Simulation summary

Calculations on the (210) surface of Ba2InSbO6 [Fm-3m] with DFT (r2SCAN) yield a specific surface energy of 1.33 J/m2.

Calculations on the (0001) face of rhombohedral Mn3FeSi4 [R3, no. 146] with DFT (r2SCAN) yield a specific surface energy of 2.06 J/m2.

Calculations on the (101) face of orthorhombic BaIn4Te7 [Pmn21, no. 31] with DFT (r2SCAN) yield a specific surface energy of 0.29 J/m2.

Calculations on the (021) face of monoclinic HfSnO4 [P2/c, no. 13] with DFT (r2SCAN) yield a specific surface energy of 1.55 J/m2.

Calculations on the (11-23) face of rhombohedral Zr2IrAl3 [R-3m, no. 166] with DFT (r2SCAN) yield a specific surface energy of 1.96 J/m2.

Calculations on the (11-23) face of rhombohedral Pt3Te2 [R32, no. 155] with r²SCAN+rVV10 yield a specific surface energy of 0.96 J/m2.

Calculations on the (111) surface of As16S17 [P1] with r²SCAN+rVV10 yield a specific surface energy of 0.17 J/m2.

Calculations on the (211) face of tetragonal Ga2SiTe [I-42d, no. 122] with r²SCAN+rVV10 yield a specific surface energy of 0.84 J/m2.

With DFT (r2SCAN), we obtain for the (10-1) face of monoclinic V8MoTc2 [C2/m, no. 12] a specific surface energy of 3.09 J/m2.

With DFT (PBEsol), we obtain for the (10-10) face of hexagonal Hf5AgSn3 [P63/mcm, no. 193] a specific surface energy of 1.47 J/m2.

Calculations on the (10-11) surface of TiCrAs [P-62m] with DFT (r2SCAN) yield a specific surface energy of 1.57 J/m2.

Calculations on the (310) surface of CaZn3Pt4O12 [Im-3] with DFT (r2SCAN) (remark: may be polar) yield a specific surface energy of 1.43 J/m2.

With DFT (r2SCAN), we obtain for the (001) face of tetragonal Mn6FeZnN2 [P4/mmm, no. 123] a specific surface energy of 1.36 J/m2.

Calculations on the (10-17) face of rhombohedral Fe5Co4Ge [R-3m, no. 166] with DFT (r2SCAN) yield a specific surface energy of 2.48 J/m2.

With DFT (r2SCAN), we obtain for the (103) surface of Fe2Ir [I4/mmm] a specific surface energy of 2.49 J/m2.

With r²SCAN+rVV10, we obtain for the (10-1) face of monoclinic Zn2Sn2As3P [C2, no. 5] a specific surface energy of 0.94 J/m2.

With DFT (r2SCAN), we obtain for the (211) face of tetragonal Hf4NiGa [P4/mcc, no. 124] a specific surface energy of 1.94 J/m2.

Calculations on the (001) face of orthorhombic YVO3 [Pnma, no. 62] with DFT (r2SCAN) yield a specific surface energy of 1.64 J/m2.

With r²SCAN+rVV10, we obtain for the (011) face of monoclinic CuMg2V2O8 [P21/c, no. 14] a specific surface energy of 1.15 J/m2.

Calculations on the (110) face of rutile-type IrO2 with DFT (r2SCAN) yield a specific surface energy of 1.78 J/m2.

Calculations on the (21-30) face of hexagonal ZrCo6Ge6 [P6/mmm, no. 191] (no spin) with DFT (r2SCAN) yield a specific surface energy of 1.88 J/m2.

Calculations on the (101) face of itsiite (Ba2CaSi4B2O14) with DFT (r2SCAN) yield a specific surface energy of 1.14 J/m2.

With DFT (r2SCAN), we obtain for the (132) face of monoclinic In2Ge2O7 a specific surface energy of 1.18 J/m2.

With DFT (r2SCAN), we obtain for the (20-1) face of monoclinic K2NaAlO3 [C2/m, no. 12] (remark: perhaps lowered by a distortion) a specific surface energy of 0.62 J/m2.